{"compound": "Ti4Mo3Ir", "space_group": "Pmmm", "method": "DFT (r2SCAN)", "electrons per atom (filled shells, Ti 3d)": 2.8, "band centre from the Fermi level (filled shells, Ti 3d) [eV]": -1.67, "electrons per atom (filled shells, Mo 4d)": 5.5, "band centre from the Fermi level (filled shells, Mo 4d) [eV]": -1.72, "electrons per atom (filled shells, Ir 5d)": 7.9, "band centre from the Fermi level (filled shells, Ir 5d) [eV]": -3.41}
{"compound": "VMnGe", "space_group": "No. 62", "method": "DFT (r2SCAN)", "electrons per atom (filled shells, Ge 4p)": 3.4, "band centre from the Fermi level (filled shells, Ge 4p) [eV]": -3.77}
{"compound": "YGa2Al", "space_group": "No. 62", "method": "DFT (r2SCAN)", "electrons per atom (filled shells, Al 3p)": 2.0, "band centre from the Fermi level (filled shells, Al 3p) [eV]": -4.27}
{"compound": "Fr2AgInCl6", "space_group": "No. 225", "method": "r2SCAN+rVV10", "electrons per atom (filled shells, Ag 4d)": 9.9, "band centre from the valence band top (filled shells, Ag 4d) [eV]": -1.83, "electrons per atom (filled shells, In 5s)": 0.8, "band centre from the valence band top (filled shells, In 5s) [eV]": -6.91, "electrons per atom (filled shells, In 5p)": 1.4, "electrons per atom (filled shells, Cl 3p)": 5.6}
{"compound": "Pt5SiAs", "space_group": "P4/mmm", "method": "DFT (r2SCAN)", "electrons per atom (filled shells, As 4p)": 3.2, "band centre from the Fermi level (filled shells, As 4p) [eV]": -5.47}
{"compound": "lithium tartrate", "space_group": "No. 9", "method": "r2SCAN+rVV10", "electrons per atom (filled shells, H 1s)": 0.5, "band centre from the valence band top (filled shells, H 1s) [eV]": -5.68, "electrons per atom (filled shells, C 2p)": 2.2, "band centre from the valence band top (filled shells, C 2p) [eV]": -5.57, "electrons per atom (filled shells, O 2p)": 4.8, "band centre from the valence band top (filled shells, O 2p) [eV]": -3.19}
{"compound": "orthorhombic iodine", "method": "r2SCAN+rVV10", "electrons per atom (filled shells, I 5p)": 5.0, "band centre from the valence band top (filled shells, I 5p) [eV]": -2.12}
{"compound": "SrFe2Al3", "space_group": "No. 63", "method": "DFT (r2SCAN)", "electrons per atom (filled shells, Fe 3d)": 6.8, "band centre from the Fermi level (filled shells, Fe 3d) [eV]": -2.54, "electrons per atom (filled shells, Al 3p)": 2.6, "band centre from the Fermi level (filled shells, Al 3p) [eV]": -2.86}
{"compound": "Pd6InSb2", "space_group": "No. 189", "method": "DFT (r2SCAN)", "electrons per atom (filled shells, Sb 5s)": 1.6, "band centre from the Fermi level (filled shells, Sb 5s) [eV]": -10.18, "electrons per atom (filled shells, Sb 5p)": 3.2, "band centre from the Fermi level (filled shells, Sb 5p) [eV]": -4.47}
{"compound": "Na3MnZr2Se6", "space_group": "No. 12", "method": "DFT (r2SCAN)", "electrons per atom (filled shells, Mn 3d)": 5.3, "band centre from the Fermi level (filled shells, Mn 3d) [eV]": -3.90, "electrons per atom (filled shells, Zr 4d)": 2.7, "electrons per atom (filled shells, Se 4p)": 4.9, "band centre from the Fermi level (filled shells, Se 4p) [eV]": -3.89}
{"compound": "KGaP2S7", "space_group": "No. 5", "method": "DFT (r2SCAN)", "electrons per atom (filled shells, K 3p)": 6.0, "band centre from the valence band top (filled shells, K 3p) [eV]": -13.08, "electrons per atom (filled shells, Ga 4s)": 1.0, "band centre from the valence band top (filled shells, Ga 4s) [eV]": -6.94, "electrons per atom (filled shells, Ga 4p)": 1.7, "electrons per atom (filled shells, P 3p)": 2.8}
{"compound": "AgHg2GaSe4", "space_group": "No. 121", "method": "r2SCAN+rVV10", "electrons per atom (filled shells, Ga 4p)": 1.7, "electrons per atom (filled shells, Se 4p)": 4.8, "band centre from the Fermi level (filled shells, Se 4p) [eV]": -2.79}